First-principles data

We ran DFT-r2SCAN on Ag2 Ni1 W1 in Pmmm and found that its crystal density is 12.64 g/cc, its mean nearest-neighbor separation is 2.612 Å, its a-axis lattice constant is 2.659 Å, its lattice constant b is 4.305 Å, its length of lattice vector c is 5.257 Å and its average of the 12 shortest interatomic distances from the Ag site is 2.782 Å.
We ran PBEsol+D3(BJ) on Na3AuO in Pm-3m (+3% biaxial strain in the (001) plane) and found that its volume per atom is 18.6 A^3/atom.
We ran r²SCAN+D3(BJ) on CaCuSb in P63/mmc and found that its DOS within ~0.2 eV of E$_F$ is 0.117 states/eV per atom.
We ran SevenNet-l3i5 (machine-learned potential) on Br6 Sc1 Sn1 Tl1 in P312 (+1.5% uniaxial strain along [1-100]) and found that its volume per atom is 38.8 A^3/atom.
When Ga4P3N in P63mc is calculated with DFT-r2SCAN, the Γ-point frequency of the computational cell's topmost phonon branch is 564.3 1/cm and the mixing energy relative to GaN and GaP in the P63mc structure is 114.1 meV atom⁻¹.
When rhombohedral WS$_2$ (-2.4% uniaxial strain along [1-100], other dimensions held) is calculated with rVV10, the frequency of the lowest Γ-point optical mode (negative values denote imaginary frequencies) is 282.0 1/cm.
When Ba1 K1 O6 Ti2 in Fm$\bar{3}$m is calculated with GAM, the DOS within ~0.2 eV of E$_F$ is 0.572 states/eV per atom and the maximum spin magnetic moment on a single atom is 0.000 Bohr magnetons.
When Cd5 Mg1 S4 Te2 in Pmm2 is calculated with DFT-PBEsol, the compression modulus is 52 GPa.
When ordered Mg$_{0.5}$Zn$_{0.25}$Cd$_{0.25}$O in I$\bar{4}$ is calculated with MACE-MPA-0 (machine-learned potential), the volume per atom is 13.3 A^3/atom.
We ran DFT-r2SCAN on C1 N1 Zr3 in R$\bar{3}$ and found that its a-axis lattice constant is 5.697 Å, its length of lattice vector c is 15.97 Å, its crystal density is 6.651 g/cc and its mean nearest-neighbor separation is 2.289 Å.
We ran SevenNet-0 (machine-learned potential) on Mg3 N4 Sn1 Sr1 in Cm (+0.75% biaxial strain in the (001) plane) (remark: without LO-TO splitting) and found that its highest Γ-point phonon frequency is 621 1/cm.
When Ca4GaP in P4/mmm is calculated with v2-sregTM, the DOS within ~0.2 eV of E$_F$ is 0.483 states/eV per atom.